Simulation summary

transition-state theory on rev-vdW-DF2//r²SCAN+rVV10 gives the reaction C2H5S* → C2H5* + S* at a full inhibitor layer of diethyl disulfide (bound by Et2S2 → 2 C2H5S*; 2.7 per nm²) on clean Cu(111) (1.48 nm² supercell) (remark: r2SCAN+rVV10 missed its lab check on layers' densities and losses; the product can fall back, so it assumes a further step that takes 1 s; the products may lie far above their lowest places; with estimated vibrations) a log10 of the site-normalized net reaction rate in s⁻¹ at 150 °C, with competing channels neglected of -4.4, a log10 of the site-normalized net reaction rate in s⁻¹ at 250 °C, with competing channels neglected of -3.6, a log10 of the site-normalized net reaction rate in s⁻¹ at 350 °C, with competing channels neglected of -3.1 and a log10 of the site-normalized net reaction rate in s⁻¹ at 450 °C, with competing channels neglected of -2.7.

transition-state theory on rev-vdW-DF2//r²SCAN+rVV10 gives the reaction Mo(NtBu)2(NMe2)2 → Mo(NtBu)2(NMe2)* + NMe2* (Mo(NtBu)2(NMe2)2 = bis(tert-butylimido)bis(dimethylamido)molybdenum) on wurtzite CoO(0001) with 5.7 bridging OH per nm² (a model of cobalt's native oxide) (1.40 nm² cell, gas at 10 Pa) (remark: this method missed its lab check on sticking probabilities; a lower path may exist; the product can fall back, so it assumes a further step that takes 1 s; this method nearly closes the oxide's gap; with estimated vibrations) a log10 of the site-normalized net reaction rate in s⁻¹ at 150 °C, with competing channels neglected of -2.7, a log10 of the site-normalized net reaction rate in s⁻¹ at 250 °C, with competing channels neglected of -5.9, a log10 of the site-normalized net reaction rate in s⁻¹ at 350 °C, with competing channels neglected of -8.1 and a log10 of the site-normalized net reaction rate in s⁻¹ at 450 °C, with competing channels neglected of -9.6.

transition-state theory on rev-vdW-DF2//r²SCAN+rVV10 predicts that the reaction C4H7O* → C3H7* + CO* at a full inhibitor layer of butanal (bound by butanal → C4H7O* + H*; 3.8 per nm²) on clean C54-TiSi2(001) (1.57 nm² supercell) (remark: r2SCAN+rVV10 missed its lab check on layers' densities and losses; the product can fall back, so it assumes a further step that takes 1 s; the products may lie far above their lowest places; the slab has a lower form; with estimated vibrations) has a log10 of the site-normalized net reaction rate in s⁻¹ at 150 °C, with competing channels neglected of -13.8, a log10 of the site-normalized net reaction rate in s⁻¹ at 250 °C, with competing channels neglected of -11.2, a log10 of the site-normalized net reaction rate in s⁻¹ at 350 °C, with competing channels neglected of -9.4 and a log10 of the site-normalized net reaction rate in s⁻¹ at 450 °C, with competing channels neglected of -8.1.

transition-state theory on optB88-vdW//r²SCAN+rVV10 predicts that the reaction [C6H6O3P]* + Ru(tmm)(CO)3 → [C6H6O3P]Ru(tmm)(CO)2* + CO (Ru(tmm)(CO)3 = tricarbonyl(trimethylenemethane)ruthenium) at a full inhibitor layer of phenylphosphonic acid (bound by PhPO3H2 → PC6H6O3* + ½ H2; 4.5 per nm²) on bare TiN(100) (1.78 nm² cell, gas at 10 Pa) (remark: not checked against measurements; from a constrained structure, not a true saddle; its electronic state is in doubt; the final products' energy is unknown; with estimated vibrations) has a log10 of the site-normalized net reaction rate in s⁻¹ at 150 °C, with competing channels neglected of -63.5, a log10 of the site-normalized net reaction rate in s⁻¹ at 250 °C, with competing channels neglected of -51.8 and a log10 of the site-normalized net reaction rate in s⁻¹ at 350 °C, with competing channels neglected of -43.8.

transition-state theory on rev-vdW-DF2//r²SCAN+rVV10 predicts that the reaction [C2H4S2]H* + HfCl4 → [C2H4S2]HfCl3* + HCl at a full inhibitor layer of 1,2-ethanedithiol (bound by ethanedithiol + OH* → C2H5S2* + H2O; 3.3 per nm²), less one molecule per cell, on amorphous HfO2 with 6.7 OH per nm² (1.19 nm² cell, gas at 10 Pa) (remark: not checked against measurements; one patch of a glass that a learned potential made; with estimated vibrations) has a log10 of the site-normalized net reaction rate in s⁻¹ at 150 °C, with competing channels neglected of 0.0, a log10 of the site-normalized net reaction rate in s⁻¹ at 250 °C, with competing channels neglected of 0.1 and a log10 of the site-normalized net reaction rate in s⁻¹ at 350 °C, with competing channels neglected of 0.1.

transition-state theory on optB88-vdW//r²SCAN+rVV10 predicts that the reaction [C4H9S]* + MoCl5 → Cl* + [C4H9S]MoCl4 at a full inhibitor layer of butanethiol (bound by BuSH → C4H9S* + ½ H2; 6.1 per nm²), less one molecule per cell, on clean W(110) (cell footprint 1.48 nm², gas pressure set to 10 Pa) (remark: not checked against measurements; from a constrained structure, not a true saddle; the adsorbed precursor is ionized, so this holds only at about one per cell; the reference layer relaxed to a lower form; the top may be a constrained point on the way into the layer; with estimated vibrations) has a log10 of the site-normalized net reaction rate in s⁻¹ at 250 °C, with competing channels neglected of -0.6, a log10 of the site-normalized net reaction rate in s⁻¹ at 400 °C, with competing channels neglected of 3.2 and a log10 of the site-normalized net reaction rate in s⁻¹ at 550 °C, with competing channels neglected of 3.6.

transition-state theory on r²SCAN+rVV10 predicts that the reaction O-H* + RuCpEt(CO)2 → O-RuEt(CO)2* + CpH (RuCpEt(CO)2 = dicarbonyl(cyclopentadienyl)(ethyl)ruthenium) at a full inhibitor layer of acetic acid (bound by AcOH + OH* → C2H3O2* + H2O; 3.4 per nm²), less one molecule per cell, on amorphous SiO2 with 4.1×10¹⁴ OH/cm² (cell footprint 1.45 nm², gas pressure set to 10 Pa) (remark: not checked against measurements; one patch of a glass that a learned potential made; the slab has a lower form; with estimated vibrations) has a log10 of the site-normalized net reaction rate in s⁻¹ at 150 °C, with competing channels neglected of -11.0, a log10 of the site-normalized net reaction rate in s⁻¹ at 250 °C, with competing channels neglected of -9.0 and a log10 of the site-normalized net reaction rate in s⁻¹ at 350 °C, with competing channels neglected of -7.8.

transition-state theory on rev-vdW-DF2//r²SCAN+rVV10 predicts that the reaction HfCp2Me2 → C12H15Hf* + H* (by C-H scission; HfCp2Me2 = bis(cyclopentadienyl)dimethylhafnium) at a full inhibitor layer of butanal (bound by butanal → C4H7O* + ½ H2; 3.8 per nm²) on clean Ru(0001) (cell footprint 1.57 nm², gas pressure set to 10 Pa) (remark: not checked against measurements; assumes that the H is carried off; the inhibitors move aside, over an unknown barrier; with estimated vibrations) has a log10 of the site-normalized net reaction rate in s⁻¹ at 150 °C, with competing channels neglected of -18.4, a log10 of the site-normalized net reaction rate in s⁻¹ at 250 °C, with competing channels neglected of -15.5 and a log10 of the site-normalized net reaction rate in s⁻¹ at 350 °C, with competing channels neglected of -13.6.

transition-state theory on rev-vdW-DF2//r²SCAN+rVV10 gives the reaction MoF6 → MoF5* + F* on Ge(100)-(2×1), with one H on each dimer atom (1.28 nm² cell, gas at 10 Pa) (remark: this method missed its lab check on sticking probabilities; a structure isn't fully relaxed; an electron probably moves on adsorption; its electronic state is in doubt; the product can fall back, so it assumes a further step that takes 1 s; with estimated vibrations) a log10 of the site-normalized net reaction rate in s⁻¹ at 150 °C, with competing channels neglected of -26.2, a log10 of the site-normalized net reaction rate in s⁻¹ at 250 °C, with competing channels neglected of -23.6, a log10 of the site-normalized net reaction rate in s⁻¹ at 350 °C, with competing channels neglected of -21.8 and a log10 of the site-normalized net reaction rate in s⁻¹ at 450 °C, with competing channels neglected of -20.4.

transition-state theory on rev-vdW-DF2//r²SCAN+rVV10 predicts that the reaction Ru(EtCp)* + H2 → RuH* + EtCpH on amorphous WO3 with 4.1 OH per nm² (a model of tungsten's native oxide), carrying the product of O-H* + Ru(EtCp)(NC4H4) → O-Ru(EtCp)* + pyrrole (cell footprint 1.46 nm², gas pressure set to 10 Pa) (remark: not checked against measurements; a lower path may exist; a structure isn't fully relaxed; includes a rearrangement of the surface; one patch of a glass that a learned potential made; the product can fall back, so it assumes a further step that takes 1 s; the reference surface relaxed to a lower form; with estimated vibrations) has a log10 of the site-normalized net reaction rate in s⁻¹ at 150 °C, with competing channels neglected of -15.5, a log10 of the site-normalized net reaction rate in s⁻¹ at 250 °C, with competing channels neglected of -14.7, a log10 of the site-normalized net reaction rate in s⁻¹ at 350 °C, with competing channels neglected of -14.1 and a log10 of the site-normalized net reaction rate in s⁻¹ at 450 °C, with competing channels neglected of -13.8.

transition-state theory on r²SCAN+rVV10 gives the reaction Ru(tmm)(CO)3 → RuC6H6O2* + CO* (Ru(tmm)(CO)3 = tricarbonyl(trimethylenemethane)ruthenium) at a full inhibitor layer of (dimethylamino)trimethylsilane (bound by SiMe3(NMe2) → SiC3H9* + C2H6N*; 1.1 per nm²), less one molecule per cell, on Mo(110), with half a layer of O in threefold hollows (2×1) (1.82 nm² cell, gas at 10 Pa) (remark: not checked against measurements; from a constrained structure, not a true saddle; the product can fall back, so it assumes a further step that takes 1 s; with estimated vibrations) a log10 of the site-normalized net reaction rate in s⁻¹ at 150 °C, with competing channels neglected of -5.5, a log10 of the site-normalized net reaction rate in s⁻¹ at 250 °C, with competing channels neglected of -7.4 and a log10 of the site-normalized net reaction rate in s⁻¹ at 350 °C, with competing channels neglected of -8.6.

transition-state theory on rev-vdW-DF2//r²SCAN+rVV10 predicts that the reaction O-H* + Ru(EtCp)(dmpd) → O-Ru(dmpd)* + EtCpH (Ru(EtCp)(dmpd) = (2,4-dimethylpentadienyl)(ethylcyclopentadienyl)ruthenium) on Cu2O(100) with bridging OH at an areal density of 5.6/nm², standing in for copper's native oxide (cell footprint 1.43 nm², gas pressure set to 10 Pa) (remark: this method missed its lab check on sticking probabilities; a higher saddle may lie on the way; an upper limit; crowded by its periodic images) has a log10 of the site-normalized net reaction rate in s⁻¹ at 150 °C, with competing channels neglected of -12.8, a log10 of the site-normalized net reaction rate in s⁻¹ at 250 °C, with competing channels neglected of -10.7, a log10 of the site-normalized net reaction rate in s⁻¹ at 350 °C, with competing channels neglected of -9.2 and a log10 of the site-normalized net reaction rate in s⁻¹ at 450 °C, with competing channels neglected of -8.2.

transition-state theory on rev-vdW-DF2//r²SCAN+rVV10 gives the reaction O-H* + HfCl4 → O-HfCl3* + HCl on (3 OH + 1 H2O) per 4 top Ga atoms on GaN(0001) (cell footprint 1.05 nm², gas pressure set to 10 Pa) (remark: this method missed its lab check on sticking probabilities; a lower path may exist; includes a surface proton's move; other bonds change too; the polar slab has an unscreened field; the slab has a lower form) a log10 of the site-normalized net reaction rate in s⁻¹ at 150 °C, with competing channels neglected of 4.2, a log10 of the site-normalized net reaction rate in s⁻¹ at 250 °C, with competing channels neglected of 4.1, a log10 of the site-normalized net reaction rate in s⁻¹ at 350 °C, with competing channels neglected of 4.1 and a log10 of the site-normalized net reaction rate in s⁻¹ at 450 °C, with competing channels neglected of 4.0.

transition-state theory on optB88-vdW//r²SCAN+rVV10 gives the reaction N-H* + Ru(dmbd)(CO)3 → N-Ru(CO)3(dmbd·H)* (Ru(dmbd)(CO)3 = tricarbonyl(2,3-dimethylbutadiene)ruthenium) on NH2/H-terminated Si(100)-(2×1) (one of each per dimer, all NH2 on the same side of the dimer row) (cell footprint 1.18 nm², gas pressure set to 10 Pa) (remark: r2SCAN+rVV10 missed its lab check on sticking probabilities; a lower path may exist; the product can fall back, so it assumes a further step that takes 1 s; with estimated vibrations) a log10 of the site-normalized net reaction rate in s⁻¹ at 150 °C, with competing channels neglected of -18.5, a log10 of the site-normalized net reaction rate in s⁻¹ at 250 °C, with competing channels neglected of -17.8, a log10 of the site-normalized net reaction rate in s⁻¹ at 350 °C, with competing channels neglected of -17.3 and a log10 of the site-normalized net reaction rate in s⁻¹ at 450 °C, with competing channels neglected of -16.9.

transition-state theory on rev-vdW-DF2//r²SCAN+rVV10 predicts that the reaction MoOF3* + H2 → MoHF3(OH)* on amorphous MoO3 with a surface OH density of 4.1 per nm², a proxy for native molybdenum oxide, with the product of O-H* + MoOF4 → O-MoOF3* + HF in place (cell footprint 1.46 nm², gas pressure set to 10 Pa) (remark: not checked against measurements; from a constrained structure, not a true saddle; one patch of a glass that a learned potential made; the precursor's own reaction is doubtful; the product can fall back, so it assumes a further step that takes 1 s; with estimated vibrations) has a log10 of the site-normalized net reaction rate in s⁻¹ at 150 °C, with competing channels neglected of -23.6, a log10 of the site-normalized net reaction rate in s⁻¹ at 250 °C, with competing channels neglected of -21.0, a log10 of the site-normalized net reaction rate in s⁻¹ at 350 °C, with competing channels neglected of -19.3 and a log10 of the site-normalized net reaction rate in s⁻¹ at 450 °C, with competing channels neglected of -18.0.

transition-state theory on rev-vdW-DF2//r²SCAN+rVV10 gives the reaction RuCp2 → C10H9Ru* + H* (by C-H scission; RuCp2 = bis(cyclopentadienyl)ruthenium) on bare W-terminated (0001) surface of WC (cell footprint 0.88 nm², gas pressure set to 10 Pa) (remark: this method missed its lab check on sticking probabilities; a lower, reacted state exists; the adsorbed molecule has a nearly broken bond; the saddle may be that of another motion) a log10 of the site-normalized net reaction rate in s⁻¹ at 150 °C, with competing channels neglected of 4.2, a log10 of the site-normalized net reaction rate in s⁻¹ at 250 °C, with competing channels neglected of 4.2, a log10 of the site-normalized net reaction rate in s⁻¹ at 350 °C, with competing channels neglected of 4.1 and a log10 of the site-normalized net reaction rate in s⁻¹ at 450 °C, with competing channels neglected of 4.1.